DFT results

CaTiIrO6 [P21] | r2SCAN+rVV10 | formation energy: -2.2 eV/atom
NaMnO$_{4}$H$_{4}$ [#2] | r2SCAN+U+rVV10 (remark: the magnetic order is undecided) | largest atomic moment: 3.38 μB | magnetisation: 0.52 T | lead of parallel spins over the best other order: 0.0 meV per magnetic atom